Simulation summary

Compound	Symmetry	System	Theory	Remark	Result	expt.
Pd₃AsSe	C2/m	(001) surface, 12.8 Å film	HSE03	doubtful: it includes the strain energy of another functional's geometry	surface energy 0.45 J/m2	-
LaIrAs₂	R-3m	-	r2SCAN	-	lattice constant a 4.073 Å; lattice constant c 17.22 Å; density 9.684 g/cm³; mean distance to the nearest neighbour 2.672 Å; shortest distance between two atoms 2.568 Å	-
Mn3Co5Ni2	P4/mmm	-	HSE06	not the ground state; doubtful: it includes the strain energy of another functional's geometry	energy of formation 0.13 eV/atom	-
rutile-type ruthenia	-	substitutional nitrogen impurity at the oxygen site, 1 in 16	r2SCAN	-	substitution energy 2.56 eV	-
UBi2O6	P-3m1	(11-20) surface, 3.9 Å film	PBEsol	-	ionization energy 6.18 eV	-
CoNi₂Cu	I4/mmm	(100) surface, 3.5 Å film	PBEsol	-	net moment 0.77 μB/atom	-
Fe2Pt	Fd-3m	Ir substituting for Pt, 1 in 8	r2SCAN	-	substitution energy 0.54 eV	-
LuPtAs	P6₃/mmc	substitutional gold impurity at the platinum site, 1 in 12	HSE06	doubtful	substitution energy 1.17 eV	-
PtPd₂Cu	Cmcm	-	HSE06	-	calculated band gap 0.00 eV	-
La₂Rh₂Au	P4/mbm	-	N12	doubtful: it includes the strain energy of another functional's geometry	energy of formation -0.70 eV/atom	-
Ti₃WO₈	P2	-	PBEsol	-	volume 10.5 Å³/atom	-
Ti₃MoNi₂	P4/mmm	neutral titanium-on-nickel antisite, 24-atom cell, from the pure elements	MS0	doubtful: it includes the strain energy of another functional's geometry	defect formation energy 1.33 eV	-
TaFe4Cd	F-43m	-	PBEsol+DMFT	-	largest lasting moment of a d shell in the paramagnet 0.986 μB; largest instantaneous moment of a d shell 1.990 μB; mass enhancement of the quasiparticles 2.416	-
CaIrSn	P-62m	(10-10) surface, 18.6 Å film	r2SCAN	-	work function 2.94 eV	-
LaPdSb₂	-	(100) surface slab, about 9 Å thick, with Bi for the outermost Sb	r2SCAN	-	density of states within about 0.2 eV of the Fermi level 0.606 states/eV per atom	-
Au₄Ag₃Al	P4/mmm	(110) surface, 4.2 Å film	optB88-vdW	-	work function 5.00 eV	-
Sr₂MgNiIn₆	P-3m1	(10-10) surface, 6.0 Å film	SevenNet-0 (machine-learned potential)	-	surface energy 0.41 J/m2	-
CoNiCu2	R-3m	-	PBEsol	-	elastic constant C12 148.7 GPa; elastic constant C13 111.7 GPa; elastic constant C33 351.6 GPa; elastic constant C44 68.39 GPa; largest spin moment on one atom 1.595 μB; Poisson's ratio (Hill average) 0.316	-
Mn₂PAs	Pmn2₁	neutral phosphorus-on-manganese antisite (site 2 of 2), 32-atom cell, from the pure elements	r2SCAN	doubtful: it includes the strain energy of another functional's geometry	defect formation energy 3.81 eV	-
rutile tin(IV) oxide	P4₂/mnm	-	HSE06	-	calculated widest gap near the Fermi level 2.844 eV; calculated gap between filled and empty levels 2.844 eV	band gap 3.5 eV (n-type electrode)
Bi₃InSb₂Te₉	-	neutral vacant tellurium site (site 2 of 9) in a sheet, 30-atom cell	r2SCAN+rVV10	doubtful	electron affinity 4.58 eV	-
Ca₈PtIn₂	P-1	substitutional gallium impurity at the indium site, 1 in 6	PBEsol	-	density of states within about 0.4 eV of the Fermi level 0.748 states/eV per atom	-
KAuC2	P4/mmm	(110) surface, 12.0 Å film	HSE06	-	surface energy 0.14 J/m2	-
germanium(II) telluride	-	nanosheet	SOGGA	doubtful	ionization energy 5.35 eV	-
MgYScAl	F-43m	(110) surface, 5.0 Å film	r2SCAN	-	density of states within about 0.2 eV of the Fermi level 1.415 states/eV per atom	-
Al2O3	P21/c	(001) surface, 10.1 Å film	HSE06	-	surface energy 1.32 J/m2	Al2O3 (phase not stated): mean surface energy 0.905 J/m² (face)
NaTaN₂	I-42d	(110) surface, 7.5 Å film	r2SCAN	-	electron affinity 2.65 eV	-
Ta₂Ti₂Mo₅	Fmm2	-	PET-OMat-S (machine-learned potential)	-	energy of formation -0.11 eV/atom	-
Cu₅Al₂	R-3m	-	BEEF-vdW	doubtful: it includes the strain energy of another functional's geometry	energy of formation -0.04 eV/atom	-
Ba₄AgZn	P4/mmm	substitutional aluminum impurity at the zinc site, 1 in 4	r2SCAN	-	lattice constant a 4.158 Å; lattice constant c 15.30 Å; mean distance from the doped site to its 8 nearest neighbours 3.505 Å; change in volume per atom 0.964 %	-
NpOI	P4/nmm	sheet, 2 layers	sX-LDA	-	largest spin moment on one atom 3.991 μB	-
Zr2TiN	P63/mmc	-	r2SCAN	-	energy of formation -0.93 eV/atom	-